Compound	Symmetry	System	Theory	Result
Ti2NbC3 (titanium niobium carbide)	Pnma	(0 1 0)-oriented surface	DFT-r2SCAN	r2SCAN E_ads(H2O, molecular) -0.60 eV
MgAg3Al intermetallic	P4/mmm	-	DFT-r2SCAN	volumetric mass density 7.31 g/cm³; E_compound − E_competing phases 37 meV/atom; cohesive energy (E_coh) 2.88 eV/atom; total density of states (TDOS) at E_F 0.23 per eV per atom